At the HSE06 level, Ti2Ni2SrO7 (space group Fmm2) shows a calculated lowest direct bandgap of 4.09 eV. At the r2SCAN+rVV10 level, PaHo3Rb3S8 (space group R-3m) (remark: 4f levels left out) shows a calculated lowest direct bandgap of 0.56 eV and a calculated fundamental gap including spin–orbit effects of 0.48 eV. According to HSE06, PuSrNa2S4 (space group P2/m) has a calculated lowest direct bandgap of 1.81 eV. At the HSE06 level, calcium metagermanate (space group P-1) shows a calculated lowest direct bandgap of 5.22 eV and a calculated fundamental gap including spin–orbit effects of 5.22 eV. According to HSE06, C10H17N7O2 (space group P-1) has a calculated lowest direct bandgap of 2.93 eV and a calculated fundamental gap including spin–orbit effects of 2.91 eV. At the HSE06 level, NbTaCu3O8 (space group P1) shows a calculated lowest direct bandgap of 3.38 eV and a calculated fundamental gap including spin–orbit effects of 3.28 eV. According to HSE06, VCrGa2O6 (space group R3) has a calculated lowest direct bandgap of 3.13 eV. According to HSE06, ULa2NaSe6 (space group R3) has a calculated lowest direct bandgap of 2.34 eV.